{"compound": "CrBr2(001) surface", "space_group": "P4_2/mnm, tetragonal", "system": "thickness t = 7.5 Å", "method": "PBEsol+DMFT", "highest long-lived on-site d-electron moment in the paramagnetic (PM) phase [Bohr magnetons]": 3.997, "largest instantaneous d-shell magnetic moment [Bohr magnetons]": 4.056}
{"compound": "Rh2Pt7(10-10) surface", "space_group": "P-31m, trigonal", "system": "thickness t = 12.4 Å", "method": "HSE06", "computed electronic band gap [eV]": 0.0}
{"compound": "Pb4GeSe5", "space_group": "I4, tetragonal", "method": "PBEsol", "Debye temperature derived from elastic moduli [K]": 194.6}
{"compound": "Zr3Ti5Co2Ag6", "space_group": "I4mm", "method": "PBEsol", "remark": "doubtful: it relaxed to a cell whose proportions differ from the given one's by over 8%", "net magnetization [μ_B/atom]": 0.1}
{"compound": "BaTaRhO6(11-20) surface", "space_group": "P312, trigonal", "system": "thickness t = 10.5 Å", "method": "PBEsol", "net magnetization [μ_B/atom]": 0.0}
{"compound": "SrTiO3(10-11) surface", "space_group": "R-3, rhombohedral", "system": "thickness t = 8.9 Å", "method": "PBEsol", "surface energy γ [J/m^2]": 0.7}
{"compound": "TiTaGe", "space_group": "P31m, trigonal", "method": "r2SCAN", "average DOS within approximately ±0.4 eV of the Fermi level [states/eV per atom]": 0.745}
{"compound": "Pt4Cu3(100) surface", "space_group": "I4/mmm, tetragonal", "system": "thickness t = 6.8 Å", "method": "HSE06", "computed electronic band gap [eV]": 0.0}
{"compound": "YSiTe3", "system": "neutral Va_Si in a sheet, 40-atom supercell", "method": "PBEsol", "WF [eV]": 5.6}
{"compound": "PdNb2S4Se2", "space_group": "C2/m, monoclinic", "system": "Ga_Pd, 1-in-5 replacement", "method": "r2SCAN", "average DOS within approximately ±0.4 eV of the Fermi level [states/eV per atom]": 0.153}
{"compound": "ordered LaSe0.8S0.2(100) surface", "space_group": "I4/mmm, tetragonal", "system": "thickness t = 8.5 Å", "method": "PBEsol", "WF [eV]": 2.5}
{"compound": "ordered Sn0.5Ge0.25Si0.25(010) surface", "space_group": "Pm, monoclinic", "system": "hydrogen-terminated film, 10.6 Å thick", "method": "PET-OMAD-S (machine-learned potential)", "surface energy referenced to the bulk and molecular H2 [J/m^2]": 0.290}